DFT results

amorphous InGaZnO4 of low density (5.24 g/cm³), In atom (neighbours O at 2.02, 2.06, 2.06 and 2.09 Å; nearest metal Ga at 3.29 Å; 2.39 Å from the defect) at an O vacancy (charge +2; the missing O was bonded to 1 In, 1 Ga and 1 Zn; nearest metals Ga at 2.1 Å, In at 2.4 Å, Zn at 2.4 Å, Zn at 2.8 Å and In at 3.2 Å) / r2SCAN ΔSCF (remark: not checked against measurements; a learned potential made the glass; without the cell's charged background, about 0.2 eV higher per unit of positive charge) / indium 3d core-level binding energy minus its mean value in the film without defects 0.34 eV